Computed values

Compound  Symmetry  Case  Theory  Remark  Result
amorphous Al2O3 with 7.2 OH per nm²  -  phenylphosphonic acid adsorbed, 1.11 nm² cell  transition-state theory on ωB97M-V//r²SCAN+rVV10  not checked against measurements; includes a surface proton's move; one patch of a glass that a learned potential made; the slab has a lower form  Arrhenius activation energy of molecular desorption (250 °C) 2.42 eV; log10 of the rate constant of molecular desorption in s⁻¹ (150 °C) -8.4; log10 of the rate constant of molecular desorption in s⁻¹ (250 °C) -2.8; log10 of the rate constant of molecular desorption in s⁻¹ (350 °C) 0.9; log10 of the rate constant of molecular desorption in s⁻¹ (450 °C) 3.6
bare W(110)  -  reaction HfCpCl3 → C5H4Cl3Hf* + H* (by C-H scission; HfCpCl3 = trichloro(cyclopentadienyl)hafnium) at a full inhibitor layer of acetic acid (bound by AcOH → C2H3O2* + ½ H2; 7.4 per nm²), less one molecule per cell,, 1.48 nm² cell  rev-vdW-DF2//r²SCAN+rVV10  not checked against measurements; from a constrained structure, not a true saddle  transition-state energy (relative to the separated reactants) 3.52 eV; activation barrier (from the adsorbed state) 3.87 eV; shift of the transition-state energy by the inhibitor (inhibited less uninhibited surface, each at its best site) 5.97 eV
NH3* → NH2* + H* on acac-precovered Ir(111) (1.9 acac/nm²)  -  1.61 nm² cell, acac: acetylacetonate  r²SCAN+rVV10//rev-vdW-DF2  the same calculation in rev-vdW-DF2 missed its lab check on clean surfaces' barriers  activation barrier from the adsorbed reactant 1.44 eV; reverse activation barrier from the separately adsorbed products 0.83 eV
wurtzite GaN  No. 186  Al_Ga–H_i complex, charge -1, atom: Al with 1 H at 1.76 Å and 4 N at 1.92 to 1.99 Å, part of the defect  HSE06 ΔSCF on r²SCAN geometries  such values missed their lab check, which had only other elements  core-level Al 2p binding-energy shift (relative to Al on Ga's site at charge 0) -0.64 eV